Simulation summary

1. fluorine incorporated in place of oxygen in the amorphous InGaZnO4 network, 4-site mean, nearest neighbours of the replaced O: 3 In, 1 Zn: HSE06 (remark: a learned potential made the glass; not checked against measurements; some sites trap no further electrons; some of its traps are shallow in r2SCAN, and may ionise in a larger cell) charge-state transition level (+/−) under the CBM -0.70 eV